Cu-site P in amorphous Cu50Ta50, mean across local environments, one per site by DFT-r2SCAN (remark: not checked against measurements; a learned potential made the glass; only 1 site gave a value; sites were chosen for an easy hop of the host's atom) -> attractive interaction energy with a neighbouring Cu vacancy (negative if repulsive) 0.18 eV, barrier to jump into a neighbouring Cu vacancy 1.71 eV